[HSE06] intermetallic TaNbMoAl9 [Fmm2, orthorhombic], Ge_{Al} (next to 8 Al, 2 Nb and 2 Ta), sublattice concentration 1/27: density of electronic states g(E) within roughly 0.4 eV on either side of the Fermi level = 0.301 states/eV per atom
[r2SCAN+SOC] tantalum gallium carbide Ta4GaC3 [P63/mmc, hexagonal], N_{C} (site 1 of 2), N doping level: 5.56%: density of electronic states g(E) within roughly 0.4 eV on either side of the Fermi level = 0.299 states/eV per atom
[vdW-DF2] intermetallic Ti2TaMoCo8 [Pmm2, orthorhombic]: density of electronic states g(E) within roughly 0.4 eV on either side of the Fermi level = 1.630 states/eV per atom, degree of spin polarisation around EF = -7.53 %, largest local spin magnetic moment μ_spin = 0.327 μB
[r2SCAN] Co6AgCu [C2/m]: density of electronic states g(E) within roughly 0.4 eV on either side of the Fermi level = 0.821 states/eV per atom, degree of spin polarisation around EF = -69.74 %, largest local spin magnetic moment μ_spin = 1.936 μB
[HISS] Hf3Si2 [P4/mbm], Nb substituting for Hf (6-fold site), 8.33% Nb: density of electronic states g(E) within roughly 0.4 eV on either side of the Fermi level = 0.427 states/eV per atom
[HSE06] intermetallic In2Al [C2/c, monoclinic], Ga_{Al}, sublattice concentration 1/8: density of electronic states g(E) within roughly 0.4 eV on either side of the Fermi level = 0.363 states/eV per atom
[LDA (VWN)] Ti5Nb4 [Fmmm]: density of electronic states g(E) within roughly 0.4 eV on either side of the Fermi level = 1.692 states/eV per atom
[PBEsol] intermetallic InAu2Bi [Pm, monoclinic], Au_{i}^×, supercell of 24 atoms: density of electronic states g(E) within roughly 0.4 eV on either side of the Fermi level = 0.357 states/eV per atom
[r2SCAN+D3(BJ)-ATM] scandium oxide Sc4O [Pm-3m, cubic], Va_{Sc}^× (12-fold site), supercell of 35 atoms: density of electronic states g(E) within roughly 0.4 eV on either side of the Fermi level = 1.298 states/eV per atom
[SG4] GeSi13C2 [Cm], neutral Si vacancy (site 4 of 10), 32-atom cell (remark: doubtful: a label or description may not fit the structure that was computed): density of electronic states g(E) within roughly 0.4 eV on either side of the Fermi level = 0.164 states/eV per atom
[r2SCAN] intermetallic TaZn7 [Fm-3m, cubic], Al_{Zn} (next to 12 Zn), sublattice concentration 1/28 (remark: doubtful): density of electronic states g(E) within roughly 0.4 eV on either side of the Fermi level = 0.288 states/eV per atom
[r2SCAN] Pt9Pd2Sb [P4/mmm], Au substituting for Pd, 1 in 8: density of electronic states g(E) within roughly 0.4 eV on either side of the Fermi level = 1.125 states/eV per atom